Calculated properties

An O atom (bonded to 3 In and 1 Zn; 3.79 Å from the defect) at interstitial H (charge -1; as H on metal; nearest metals Ga at 1.6 Å, Zn at 1.8 Å, Ga at 2.9 Å, In at 3.0 Å and Ga at 3.2 Å) in InGaZnO4 in the amorphous state was studied in r2SCAN (remark: not checked against measurements; a learned potential made the glass; usually not the lowest form at this charge; without the cell's charged background, about 0.2 eV higher per unit of positive charge; with the core hole its sign may differ), where its O 1s XPS binding energy shift (initial-state approximation) referenced to the mean of all O sites in the defect-free film equals 0.23 eV and its initial-state O 1s core-level binding energy shift relative to the same atom in the defect-free structure equals -0.04 eV.